transition-state theory on rev-vdW-DF2//r²SCAN+rVV10 gives (cyclopentadienyl)tris(dimethylamido)hafnium adsorbed on a full inhibitor layer of butyltrihydroxysilane (bound by Si(nBu)(OH)3 + H* → SiC4H11O2* + H2O; 2.8 per nm²), less one molecule per cell, on a-SiO2 (4.1 OH/nm²) (slab cell with a surface area of 1.45 nm²) (remark: not checked against measurements; a better pose may have been missed; one patch of a glass that a learned potential made; the slab has a lower form; with estimated vibrations) a log10 of the first-order rate constant for molecular desorption in s⁻¹ at 150 °C of 11.9.